When the reaction C8H20NSi* + H2O → SiMe2(nBu)(NMe2) + OH* at a full inhibitor layer of butyl(dimethylamino)dimethylsilane (bound by SiMe2(nBu)(NMe2) → SiC8H20N* + ½ H2; 1.3 per nm²) on clean Cu(111) (1.48 nm² cell) is calculated with RPBE//r2SCAN+rVV10 (remark: r2SCAN+rVV10 missed its lab check on layers' densities and losses), the activation barrier (from the adsorbed state) is 1.24 eV, the transition-state energy (relative to the separated reactants) is 1.17 eV, the reaction energy (from the separated reactants to the adsorbed products) is -0.74 eV, the reaction energy (from the separated reactants to the separated products) is -1.60 eV and the desorption energy of the gaseous product is -0.86 eV.
When the reaction C6H9* + H2 → BuCCH + H* at a full inhibitor layer of 1-hexyne (bound by BuCCH → C6H9* + ½ H2; 5.6 per nm²) on clean TiN(100) (1.78 nm² cell) is calculated with optB88-vdW//r2SCAN+rVV10 (remark: r2SCAN+rVV10 missed its lab check on layers' densities and losses), the activation barrier (from the adsorbed state) is 0.68 eV, the transition-state energy (relative to the separated reactants) is 0.38 eV, the reaction energy (from the separated reactants to the adsorbed products) is 0.20 eV, the reaction energy (from the separated reactants to the separated products) is 1.79 eV, the reaction energy (from the separated reactants to the separated products, with the surface annealed) is 1.22 eV and the desorption energy of the gaseous product is 1.59 eV.
When the reaction N-H* + MoCl5 → N-MoCl4* + HCl on aminated monoclinic HfO₂(001) surface with 3.8 NH₂ and 3.8 OH groups per nm² (all in bridging sites) (1.06 nm² cell) is calculated with optB88-vdW//r2SCAN+rVV10 (remark: r2SCAN+rVV10 missed its lab check on barriers; other bonds change too; the adsorbed molecule has a nearly broken bond; the slab has a lower form), the activation barrier (from the adsorbed state) is 0.91 eV.
When the reaction C6H6N* + H2 → aniline + H* at a full inhibitor layer of aniline (bound by aniline + OH* → C6H6N* + H2O; 2.7 per nm²) on Mo native oxide, modeled as a-MoO₃ with 4.1 OH/nm² (1.46 nm² cell) is calculated with rev-vdW-DF2//r2SCAN+rVV10 (remark: r2SCAN+rVV10 missed its lab check on layers' densities and losses; a lower path may exist; a structure isn't fully relaxed; one patch of a glass that a learned potential made), the activation barrier (from the adsorbed state) is 1.85 eV and the transition-state energy (relative to the separated reactants) is 1.78 eV.
We ran r2SCAN+rVV10 on the reaction C4H12NOSi* + H* → C4H13NOSi at a full inhibitor layer of bis(dimethylamino)dimethylsilane (bound by SiMe2(NMe2)2 + H* → SiC4H12N* + C2H7N; 2.8 per nm²) on wurtzite CoO(0001) with 5.7 bridging OH per nm² (a model of cobalt's native oxide) (1.40 nm² cell) (remark: this method missed its lab check on layers' densities and losses; the saddle may be that of another motion) and found that its activation barrier is 1.81 eV.
We ran optB88-vdW//r2SCAN+rVV10 on the reaction Ru(acac)3 → Ru(acac)2* + acac* (Ru(acac)3 = tris(acetylacetonato)ruthenium) on clean Pt(111) (1.67 nm² cell) (remark: r2SCAN+rVV10 missed its lab check on barriers; a higher saddle may lie on the way; its electronic state is in doubt; the adsorbed molecule has a nearly broken bond; the saddle may be that of another motion) and found that its activation barrier (from the adsorbed state) is 0.94 eV.
We ran r2SCAN+rVV10 on the reaction Si(NCO)4 → SiC4N4O4* (in which the surface's Si-N bond parts) on NH₂/NH-terminated amorphous Si₃N₄ (4.3 NH₂/nm², 4.3 NH/nm²) (1.16 nm² cell) (remark: this method missed its lab check on barriers; its edge-sharing tetrahedra may be unusually reactive; one patch of a glass that a learned potential made; the adsorbed and transition states count from slightly different forms of the surface; the reference surface relaxed to a lower form; the slab has a lower form; the surface rearranged as it relaxed) and found that its activation barrier (from the adsorbed state) is 0.85 eV.
When the reaction MoOCl4 → MoOCl4* (with its Mo=O added across a bond of the surface's Si, which opens) on chlorine-functionalized SiO₂(101) in the α-cristobalite phase with 4.9 Cl per nm² (1.63 nm² cell) is calculated with rev-vdW-DF2//r2SCAN+rVV10 (remark: r2SCAN+rVV10 missed its lab check on barriers), the activation barrier (from the adsorbed state) is 2.22 eV and the transition-state energy (relative to the separated reactants) is 1.82 eV.
When the reaction Ru(EtCp)2 → Ru(EtCp)* + EtCp* (Ru(EtCp)2 = bis(ethylcyclopentadienyl)ruthenium) on clean Rh(111) (0.99 nm² cell) is calculated with optB88-vdW//r2SCAN+rVV10 (remark: r2SCAN+rVV10 missed its lab check on barriers; a higher saddle may lie on the way; crowded by its periodic images; its electronic state is in doubt; r2SCAN+rVV10's magnetism here may be an artefact; the adsorbed molecule has a nearly broken bond), the activation barrier (from the adsorbed state) is 0.13 eV.
We ran optB88-vdW//r2SCAN+rVV10 on the reaction MoO2Cl2 → MoOCl2(H)* + O* (in which the surface's Si-Ge bond parts, with what it took from the surface in brackets, with further changes of bonds) on OH/H-terminated Si₀.₅Ge₀.₅(100) (Si-OH and Ge-H on every dimer, alternating from side to side along the row) (1.22 nm² cell) (remark: r2SCAN+rVV10 missed its lab check on barriers; a lower, reacted state exists; one random arrangement of the alloy) and found that its activation barrier (from the adsorbed state) is 0.81 eV.
We ran rev-vdW-DF2//r2SCAN+rVV10 on the reaction Ru(dmpd)2 → Ru(dmpd)* + dmpd* (Ru(dmpd)2 = bis(2,4-dimethylpentadienyl)ruthenium) on non-crystalline Al₂O₃ with 7.2 surface OH groups per square nanometer (2.22 nm² cell) (remark: r2SCAN+rVV10 missed its lab check on barriers; a higher saddle may lie on the way; an approximate top, which may be no true saddle; one patch of a glass that a learned potential made; other bonds change too; the slab has a lower form) and found that its activation barrier (from the adsorbed state) is 2.92 eV and its transition-state energy (relative to the separated reactants) is 1.91 eV.
We ran r2SCAN+rVV10 on the reaction Ir(MeCp)(chd) → Ir(chd)* + MeCp* (Ir(MeCp)(chd) = (1,3-cyclohexadiene)(methylcyclopentadienyl)iridium) on clean Ru(0001) (1.01 nm² cell) (remark: this method missed its lab check on barriers; a higher saddle may lie on the way; crowded by its periodic images; the adsorbed molecule has a nearly broken bond) and found that its activation barrier (from the adsorbed state) is 0.34 eV.
When the reaction Ru(C6H6)(chd) → C12H13Ru* + H* (by C-H scission; Ru(C6H6)(chd) = (benzene)(1,3-cyclohexadiene)ruthenium) on bare C54-TiSi2(001) (1.57 nm² cell) is calculated with optB88-vdW//r2SCAN+rVV10 (remark: r2SCAN+rVV10 missed its lab check on barriers; a higher saddle may lie on the way; the adsorbed molecule has a nearly broken bond; the slab has a lower form), the activation barrier (from the adsorbed state) is 0.61 eV.
We ran ωB97M-V//r2SCAN+rVV10 on the reaction MoOCl3* + H2 → MoHCl3(OH)* on hydroxylated m-ZrO₂(-111) with 4.5 nm⁻² bridging OH, after O-H* + MoOCl₄ → O-MoOCl₃* + HCl (1.33 nm² cell) (remark: not checked against measurements) and found that its activation barrier (from the adsorbed state) is 2.16 eV, its transition-state energy (relative to the separated reactants) is 1.96 eV and its reaction energy (from the separated reactants to the adsorbed products) is 0.34 eV.
We ran r2SCAN+rVV10 on the reaction Ru(cymene)(chd) → C16H21Ru* + H* (by C-H scission, and then H2O leaves to the gas, taking the surface's OH with it; Ru(cymene)(chd) = (1,3-cyclohexadiene)(p-cymene)ruthenium) on Cu₂O(100) slab with 5.6 bridge-bonded OH per nm² (native Cu oxide model) (1.43 nm² cell) (remark: this method missed its lab check on barriers; a lower path may exist; crowded by its periodic images) and found that its activation barrier (from the adsorbed state) is 1.56 eV.
When the reaction Ge2H6 → GeH2(GeH3)* + H* (opening one of the surface's Si-Si bonds) on Si(110), with one H on each top Si atom (1.25 nm² cell) is calculated with rev-vdW-DF2//r2SCAN+rVV10 (remark: r2SCAN+rVV10 missed its lab check on barriers; a higher saddle may lie on the way; other bonds change too), the activation barrier (from the adsorbed state) is 2.24 eV and the transition-state energy (relative to the separated reactants) is 1.99 eV.